Calculated properties

DFT (LDA) gives a Hg2MgEr(111) slab (#225) a surface energy σ of 1.20 J/m².
r2SCAN+rVV10 gives a NOF3(01-12) slab (#160) a surface energy σ of 0.07 J/m².
r2SCAN+rVV10 predicts that the (100) surface of CaPbCu2SnTe4 (P1) has a surface energy σ of 0.46 J/m².
DFT (PBEsol) predicts that an Al8Ir7Os(210) slab (#221) has a surface energy σ of 2.82 J/m².
DFT (r2SCAN) gives a rutile NbO2(110) slab (#136) a surface energy σ of 1.10 J/m².
DFT (r2SCAN) gives an OsFePb2O6(02-21) slab (#146) a surface energy σ of 0.88 J/m².
r2SCAN+U gives the (010) surface of CuReO4 (Cmcm) a surface energy σ of 0.18 J/m².
DFT (PBEsol) gives an IrCaSi2P(101) slab (#107) a surface energy σ of 1.31 J/m².
DFT (r2SCAN) gives a Ga3Lu(10-11) slab (#194) a surface energy σ of 1.06 J/m².
r2SCAN+U predicts that the (110) surface of Li3Lu3Mo2O12 (Ia-3d) has a surface energy σ of 0.95 J/m².
DFT (r2SCAN) gives a GaIn8Ag3(131) slab (#5) a surface energy σ of 0.59 J/m².
DFT (r2SCAN) gives a thortveitite-type Sc2Ge2O7(110) slab a surface energy σ of 0.97 J/m².
DFT (r2SCAN) gives a ZnAu4Sr(21-32) slab (#187) a surface energy σ of 0.80 J/m².
DFT (r2SCAN) gives a Ga4GeS4(111) slab (#205) (remark: may be polar) a surface energy σ of 0.77 J/m².
DFT (r2SCAN) gives a Sn2Cu3Si3P6(100) slab (#217) a surface energy σ of 1.01 J/m².
DFT (r2SCAN) gives a Tm5As2S4(10-1) slab (#10) a surface energy σ of 0.75 J/m².